Task: estimate the B3LYP-D4/C-PCM result for the second transition state of F⁻ attack on the SiCN model cluster SiF3-N(CH3)2 in aqueous solution (Si–N cleavage pathway) (3 further explicit waters, etchant at 1 mol/L, associative path; at this point: Si-O forms).
Answer: length of the Si–N bond to the leaving group 1.746 Å, magnitude of the imaginary wavenumber 84 cm-1, incipient Si–O bond length 2.902 Å and angle between the incoming and leaving groups at the reaction center 176 °

Task: estimate the r2SCAN result for a defect pair of gallium replacing magnesium and interstitial hydrogen (Ga_Mg–H_i) in B1 MgO (minimum-energy configuration at every charge state) (remark: the pair may not be bound; not checked against measurements).
Answer: (2+/0) charge transition level above the VBM 3.28 eV, shift per unit pressure of the (+2/0) defect level measured from the valence band edge, E_T − E_V 18 meV/GPa and ∂(E_CBM − ε(+2/0))/∂P 43 meV/GPa

Q: What does r²SCAN+rVV10 give for W replacing Al at the coincidence-site interface joining the (111) face of Al3Sc to a graphene bilayer (solute coverage of one atom per 0.87 nm², surface unit cells matched 3:16, relative rotation 30°, 1.8% and 1.8% strain on graphene) (remark: the same calculation in r2SCAN missed its lab check; an idealized interface, with no sites tried inside the graphene)?
A: The change in ideal work of separation per segregant atom, Rice-Wang thermodynamic model, segregant on the Al3Sc fracture surface (negative if embrittling) is 0.04 eV and the ΔW_sep (solute on the Al3Sc fracture surface) is 0.01 J/m².

Q: What does rev-vdW-DF2 give for an ordered monolayer of the sulfonic acid C12H26O3S (R-SO3H → RSO3* + H*, R = dodecyl, H* on a surface anion) on clean rutile SnO2 (110) surface (molecular coverage 2.33 nm⁻², 1 per periodic cell) (remark: not checked against measurements; sensitive to the slab's thickness)?
A: The energy of reaction per attached molecule starting from the unfunctionalised substrate and the gas (negative if downhill) is -3.79 eV and the monolayer formation energy per unit area from the uncoated surface and the gas (negative if favourable) is -8.8 eV/nm².

Task: estimate the HSE06 result for Ga on Al's site next to interstitial O in alpha-Al2O3 (R-3c) (charge -1, spin 1/2, about C1 symmetry, nucleus: O with 3 Al at 1.81 to 1.96 Å and 1 Ga at 1.91 Å, 3.86 Å from the atom with the most spin) (remark: this charge is never the stable one).
Answer: site-projected net spin of p character (PAW sphere) 0.037 electrons

Task: estimate the r²SCAN+rVV10//rev-vdW-DF2 result for the elementary step Mo(C6H6)(CO)3* → Mo(C6H6)(CO)2* + CO* over Mo(110) in the presence of 1.7 preadsorbed C6H6 species per nm² (simulation cell of 1.75 nm² in the surface plane) (remark: the same calculation in rev-vdW-DF2 missed its lab check on clean surfaces' barriers; the barrier may be too high, as the path starts above the reactants' lowest state).
Answer: E_TS − E_IS, with the adsorbed reactant as initial state 0.72 eV and energy of the activated complex relative to the reactant in the gas phase -5.25 eV

Q: What does RPBE give for Ge at the coincidence-site interface formed by joining Mo(110) to Ru(0001) (1.05 nm² of interface per solute atom, supercell with 15:16 surface cells, rotation angle 24.7°, in-plane strains in Ru of 3% and 0.9%) (remark: not checked against measurements; an idealized interface, with no sites tried inside the Ru)?
A: The E_seg at the most favorable segregation site, relative to a substitutional site in bulk Mo (negative if bound) is -0.57 eV.

Task: estimate the result of a collision-limit estimate on CCSD(T)//PBE0-D3(BJ) with Lindemann falloff for the gas-phase reaction HfI3 → HfI2 + I (remark: not checked against measurements).
Answer: log10(k_max / s⁻¹) at 300 °C in 100 Pa N2, with k_max an upper bound on the rate constant -17.7

Task: estimate the HISS result for interstitial Cl near the a-Al2O3/a-InGa3Zn2O8 interface (d = 1.3 Å from interface 2 (a-InGa3Zn2O8 side), Ga_1In_1Zn_1 neighbour shell at q = +1, Ga_1Zn_1 at q = -1) (remark: one site in one model; shallow levels aren't counted; includes a wider rearrangement of the stack; the defect moves or rebonds away from this site).
Answer: lowest-formation-energy charge state with the Fermi level at the valence band edge of amorphous InGa3Zn2O8 1 e and thermodynamically stable charge state for E_F at the a-InGa3Zn2O8 CBM -1 e

Task: estimate the PBEsol + Landauer transport result for Co at the Σ = 9 (221)[1-10] symmetric tilt grain boundary in fcc Ir (substituted for Ir, areal solute concentration 4.51 atoms/nm²) (remark: the same calculation in r2SCAN missed its lab check on pure metals' clean boundaries; the functionals differ widely on the added resistance; what a magnetic solute adds depends strongly on the functional; may not be converged).
Answer: spin-up resistance-area product 1.62 fΩ m² and specific resistance of the spin-down channel 1.36 fΩ m²

Task: estimate the HSE06 result for Cr on Ti's site in rutile TiO2 (P42/mnm) (charge 0, spin 1, about C2 symmetry, nucleus: Ti with 6 O at 1.90 to 2.01 Å, 2.93 Å from the atom with the most spin, mean of 2 alike) (remark: hardly checked against measurements for such a metal).
Answer: ⁴⁷Ti principal hyperfine coupling constant (smallest in magnitude) -2.45 MHz, ⁴⁷Ti principal hyperfine coupling constant (intermediate in magnitude) -2.79 MHz, ⁴⁷Ti principal hyperfine coupling constant (largest in magnitude) -3.33 MHz and core correction A_1c to the isotropic ⁴⁷Ti HFCC 0.16 MHz

Q: What does r²SCAN ΔSCF give for a Zn atom (neighbours O at 1.97, 1.99 and 2.02 Å; H at 1.66 Å; nearest metal Zn at 3.02 Å; 1.66 Å from the defect) at an O vacancy holding one H (charge -1; as H on metal; the missing O was bonded to 2 In and 2 Zn; nearest metals In at 1.7 Å, Zn at 1.9 Å, In at 2.1 Å, Zn at 2.4 Å and Ga at 3.4 Å) in melt-quenched amorphous InGaZnO4 (quench rate 3 K/ps) (remark: not checked against measurements; a learned potential made the glass; it may ionize in a larger cell; metals trap two of the electrons, and in HSE06 such forms are almost never as stable as charge +1; without the cell's charged background, about 0.2 eV higher per unit of positive charge)?
A: The Zn 2p chemical shift in binding energy, referenced to the average of all Zn sites in the defect-free film is 0.07 eV.

Task: estimate the HSE06 result for regular Si-Si bonding site near the interface of Si(001) with SiO2 (site bonded to 1 O + 3 Si, 1.6 Å into Si from interface 2) (remark: one site in one model).
Answer: shortest distance across the site, Si-Si (charge state 0) 2.31 Å

Task: estimate the r2SCAN result for Al on Ga's site next to Cd on Ga's site in wurtzite GaN (P63mc) (charge -1, atom: Al with 4 N at 1.84 to 1.91 Å, part of the defect).
Answer: ground-state partial charge on aluminum from Bader analysis 2.41 e

Task: estimate the transition-state theory on r²SCAN+rVV10 with PBEsol's prefactor result for one Sn adatom at the triangular-microfaceted B step of the Ru(0001) surface (remark: this method missed its lab check on barriers; the slab's magnetism may be an artefact).
Answer: k_edge per path for hopping along the step foot (T = 25 °C) 780000 s⁻¹, k_edge per path for hopping along the step foot (T = 100 °C) 1.5e+07 s⁻¹, k_edge per path for hopping along the step foot (T = 250 °C) 4.1e+08 s⁻¹ and k_edge per path for hopping along the step foot (T = 400 °C) 2.6e+09 s⁻¹

Q: What does HSE06 give for a defect pair of carbon replacing oxygen and carbon replacing oxygen (C_O–C_O) in o-HfO2 (Pca2_1) (charge +1, spin 1/2, on the O site with 4 Hf at a mean 2.18 Å and the O site with 4 Hf at a mean 2.18 Å, about C1 symmetry, nucleus: Hf with 6 O at 2.02 to 2.26 Å and 1 C at 2.43 Å, 2.43 Å from the atom with the most spin) (remark: the electron may be partly the host's own)?
A: The atomic spin population (Voronoi partitioning) is 0.006 electrons and the atomic d spin population ρ_d (PAW sphere) is 0.004 electrons.

Q: What does HISS give for interstitial O near SiO2 on Si-strained Si0.5Ge0.5(001) (0.9 Å inside the Si0.5Ge0.5 from interface no. 2, bonded to 2 Si for the 0 charge state, to 2 Si for the -2 charge state) (remark: one site in one model; shallow levels aren't counted; the defect moves or rebonds away from this site)?
A: The charge state with the lowest formation energy at every Fermi level in the Si0.5Ge0.5 gap is 0.00 e.

Task: estimate the PBEsol ΔSCF on r²SCAN+rVV10 geometries result for a Cl atom (bonded to Al, and to W of the surface; one of 2 alike) of intact adsorbed AlCl3 on clean W(110) (0.88 nm⁻² coverage) (remark: not checked against measurements; at best metastable, as a reacted form is lower).
Answer: Cl 2p3/2 binding energy shift relative to Cl bonded to Al in gas-phase AlCl3 (work function of the adsorbate-free surface added) -2.50 eV

Task: estimate the harmonic transition-state theory on RPBE//rev-vdW-DF2 result for SiHCl3* → SiHCl2* + Cl* on Si-terminated CoSi2(111) with 4.0 Cp nm⁻² preadsorbed (simulation cell of 1.49 nm² in the surface plane) (remark: the layer has a lower arrangement that the search missed; the barrier may be too low, as DFT didn't follow the whole path).
Answer: log10 of the reactive sticking probability at 300 °C, assuming no blocking by the layer -25.8

Task: estimate the LAK on r²SCAN geometries result for a Zn atom (bonded to 4 O; 2.44 Å from the defect) at interstitial H (charge +1; as a hydroxyl; nearest metals Zn at 2.4 Å, Zn at 2.4 Å, In at 2.6 Å, Ga at 2.7 Å and In at 2.9 Å) in amorphous mixed oxide of indium, gallium and zinc in the atomic proportions 5:1:6 (remark: such values missed their lab check; a learned potential made the glass).
Answer: ⁶⁷Zn NMR quadrupolar coupling parameter C_Q 19.6 MHz

Task: estimate the HSE06 on r²SCAN+rVV10 geometries result for polar Pca2₁ Hf0.5Zr0.5O2 containing Sr on 3.12% of cation sites together with compensating O-site vacancies on 1.56% of O sites ((111) film, biaxial strain ε = -2%, one Zr16Hf15SrO63 quasirandom cell, lowest-lying unconstrained +P to −P path found, 32 f.u.).
Answer: computed band gap (at the transition state) 5.27 eV

Q: What does HSEsol give for a defect pair of lanthanum replacing hafnium and yttrium replacing hafnium (La_Hf–Y_Hf) in hafnon (HfSiO4) (minimum-energy configuration at every charge state) (remark: the supercell may bias an open shell's anisotropy; not checked against measurements)?
A: The rate of change of the formation energy with equibiaxial tensile strain in (001), charge +1, Fermi level at the top of the valence band is -474 meV/%, the strain derivative of the defect formation energy for uniaxial stress along [100] (tensile strain positive), charge state +1, E_F at the VBM, minimum over defect orientations is -247 meV/% and the max. dE_f/dε over orientations (uniaxial stress ∥ [100], tensile ε > 0, q = +1, E_F = E_VBM) is -200 meV/%.

Q: What does HSE06 give for a near-interface O_i at the GaN(0001)/Al2O3 interface (5.9 Å into the GaN from interface 1, the Ga face, (0001), of GaN against Al2O3, bonded to 4 Ga at charge +2, bonded to 3 Ga + 1 N at charge 0) (remark: one site in one model; shallow levels aren't counted; includes a wider rearrangement of the stack; the defect moves or rebonds away from this site)?
A: The stable charge state q at E_F = E_V (GaN) is 2 e and the stable charge q at the GaN conduction-band edge Fermi level position is 0.00 e.

Q: What does r²SCAN on r²SCAN+rVV10 geometries give for a surface O atom (bonded to 3 Zn, and to Al of the adsorbate; 0.1 Å above the adsorbate-free surface's top heavy atom; one of 2 alike) beside the adsorbed product of the step AlMe3 → AlMe2* + Me* on bare wurtzite ZnO(10-10) surface (0.75 nm⁻² coverage) (remark: the product may have lower forms)?
A: The Bader effective charge of oxygen in the ground state is -1.43 e, the Bader charge on O in the core-hole state, including the charge of the hole is -0.88 e and the highest minus lowest initial-state O 1s core-level shift (CLS) among like atoms is 0.06 eV.